Simulation summary

PdSbSi [P21/c]
functional: DFT-r2SCAN
density of states at the Fermi energy including spin-orbit interaction: 0.07 per eV per atom

As2HfNi [P4/nmm]
functional: DFT-r2SCAN
density of states at the Fermi energy including spin-orbit interaction: 0.35 per eV per atom